Crystal	System	Functional	Remark	Result
one Bi atom on free-standing pristine monolayer h-BN	where it lands	r²SCAN+rVV10	this method missed its lab check	d_⊥ from the sheet mid-plane 3.53 Å
single Cu adatom on free-standing pristine graphene under 2% biaxial tensile strain	in its adsorbed configuration	r²SCAN+rVV10	this method missed its lab check	d_⊥ from the sheet mid-plane 2.05 Å
single W adatom on free-standing pristine graphene under 6% biaxial tensile strain	in its adsorbed configuration	r²SCAN+rVV10	this method missed its lab check	d_⊥ from the sheet mid-plane 1.05 Å
one Fe atom on free-standing monolayer 1H-WSe2 with two Se vacancies, one in each face and as close as they can be	where it lands	r²SCAN+rVV10	this method missed its lab check	d_⊥ from the sheet mid-plane 1.84 Å
single tantalum adatom on suspended monolayer GaS without defects	in its adsorbed configuration	r²SCAN+rVV10	this method missed its lab check	d_⊥ from the sheet mid-plane 3.28 Å
one Sn atom on free-standing pristine monolayer 1T-PtSe2	at the transition state for passing through	r²SCAN+rVV10	-	d_⊥ from the sheet mid-plane 0.43 Å; Bader charge of Sn 1.24 e; Hirshfeld-partitioned spin magnetization on Sn 0.00 μ_B; total magnetization 0 μ_B; shortest Sn-Se distance 2.49 Å; shortest Sn-Pt distance 2.52 Å
single cesium adatom on suspended monolayer GaS without defects	in its adsorbed configuration	r²SCAN+rVV10	this method missed its lab check	d_⊥ from the sheet mid-plane 5.03 Å
isolated Ru atom on substrate-free 1T-PtS₂ single layer with a cross-layer S vacancy pair on nearest-neighbour top and bottom sites	at the first-order saddle point of the penetration path	r²SCAN+rVV10	-	d_⊥ from the sheet mid-plane 1.86 Å; Bader charge of Ru 0.68 e; Hirshfeld-partitioned spin magnetization on Ru 2.67 μ_B; total magnetization 4 μ_B; shortest Ru-S distance 2.35 Å; shortest Ru-Pt distance 2.46 Å
one Fe atom on free-standing pristine graphene	at the transition state for passing through	r²SCAN+rVV10	-	d_⊥ from the sheet mid-plane 0.28 Å; Bader charge of Fe 1.01 e; Hirshfeld-partitioned spin magnetization on Fe 2.17 μ_B; total magnetization 2 μ_B; shortest Fe-C distance 1.81 Å; sheet deformation energy 12.73 eV
one S atom on free-standing pristine monolayer h-BN	where it lands	r²SCAN+rVV10	-	absolute height relative to the sheet midplane 1.98 Å; Bader charge on S -0.25 e; magnetic moment in the PAW sphere of S 0.00 μB; shortest distance between the guest S and the N atoms of the sheet 1.88 Å; largest shift in position of a sheet atom 0.30 Å; total spin moment M_s 0.00 μ_B
one zirconium atom on a free-standing graphene sheet with a 21.8° tilt boundary of 5- and 7-membered carbon rings	in its adsorbed configuration	r²SCAN+rVV10	this method missed its lab check	d_⊥ from the sheet mid-plane 1.65 Å
free-standing h-BN monolayer with one B vacancy and one Li adatom, at 2% biaxial tensile strain	at the first-order saddle point of the penetration path	r²SCAN+rVV10	-	d_⊥ from the sheet mid-plane 0.02 Å; Bader charge of Li 0.87 e; Hirshfeld-partitioned spin magnetization on Li 0.07 μ_B; total magnetization 2 μ_B; shortest Li-N distance 1.77 Å; sheet deformation energy 0.35 eV
one Au atom on a free-standing pristine MoTe₂ monolayer with the trigonal prismatic 1H structure	at the first-order saddle point of the penetration path	r²SCAN+rVV10	-	d_⊥ from the sheet mid-plane 2.22 Å; Bader charge of Au -0.39 e; Hirshfeld-partitioned spin magnetization on Au 0.10 μ_B; total magnetization 1 μ_B; shortest Au-Te distance 2.52 Å; shortest Au-Mo distance 2.77 Å
one Ta atom on suspended single-layer 1H-WSe₂ with two vertically aligned Se vacancies, one per face	at the first-order saddle point of the penetration path	r²SCAN+rVV10	-	d_⊥ from the sheet mid-plane 0.00 Å; Bader charge of Ta 1.31 e; Hirshfeld-partitioned spin magnetization on Ta 0.16 μ_B; total magnetization 1 μ_B; shortest Ta-Se distance 2.44 Å; shortest Ta-W distance 2.54 Å
lone rhodium (Rh) atom on free-standing pristine monolayer h-BN, lattice stretched 4% in both in-plane directions	in its adsorbed configuration	r²SCAN+rVV10	this method missed its lab check	d_⊥ from the sheet mid-plane 1.89 Å
one Pb atom on a free-standing pristine NbS₂ monolayer with the trigonal prismatic 1H structure	at the first-order saddle point of the penetration path	rev-vdW-DF2	-	d_⊥ from the sheet mid-plane 0.82 Å; Bader charge of Pb 0.68 e; Hirshfeld-partitioned spin magnetization on Pb 0.00 μ_B; total magnetization 0 μ_B; shortest Pb-S distance 2.41 Å; shortest Pb-Nb distance 2.70 Å
single Cu atom on unsupported pristine trigonal-prismatic (1H) monolayer WSe₂ at 6% equibiaxial tensile strain	in its adsorbed configuration	r²SCAN+rVV10	this method missed its lab check	d_⊥ from the sheet mid-plane 2.61 Å
one Mg atom on a free-standing pristine MoTe₂ monolayer with the trigonal prismatic 1H structure	in its adsorbed configuration	r²SCAN+rVV10	this method missed its lab check	d_⊥ from the sheet mid-plane 4.20 Å
one Na atom on suspended single-layer 1H-NbS₂ with two vertically aligned S vacancies, one per face	in its adsorbed configuration	rev-vdW-DF2	the same calculation in r2SCAN+rVV10 missed its lab check	d_⊥ from the sheet mid-plane 3.06 Å
one Na adatom on unsupported graphene with a divacancy whose 4 edge carbons are replaced in alternation by N and O	in its adsorbed configuration	r²SCAN+rVV10	this method missed its lab check	d_⊥ from the sheet mid-plane 1.28 Å
one Ca atom on free-standing monolayer 1H-MoS2 with two neighbouring empty S columns	at the transition state for passing through	r²SCAN+rVV10	-	d_⊥ from the sheet mid-plane 0.00 Å; Bader charge of Ca 1.20 e; Hirshfeld-partitioned spin magnetization on Ca 0.13 μ_B; total magnetization 2 μ_B; shortest Ca-Mo distance 2.37 Å; shortest Ca-S distance 2.81 Å
isolated Mo atom on substrate-free 1T-SnS₂ single layer with a cross-layer S vacancy pair on nearest-neighbour top and bottom sites	at the first-order saddle point of the penetration path	r²SCAN+rVV10	-	d_⊥ from the sheet mid-plane 1.03 Å; Bader charge of Mo 0.87 e; Hirshfeld-partitioned spin magnetization on Mo 1.15 μ_B; total magnetization 2 μ_B; shortest Mo-S distance 2.20 Å; shortest Mo-Sn distance 2.83 Å
one Ar atom on free-standing monolayer 1H-WS2 with two S vacancies, one in each face and as close as they can be	noncovalently adsorbed	r²SCAN+rVV10	-	absolute height relative to the sheet midplane 4.05 Å; lateral offset from the center of the defect 0.02 Å; Bader charge on Ar -0.01 e; shortest distance between the guest Ar and the W atoms of the sheet 4.37 Å; shortest distance between the guest Ar and the S atoms of the sheet 3.93 Å; largest shift in position of a sheet atom 0.00 Å
one Cr atom on free-standing monolayer h-BN with a single B vacancy, at 4% biaxial tension	where it lands	r²SCAN+rVV10	this method missed its lab check	d_⊥ from the sheet mid-plane 0.76 Å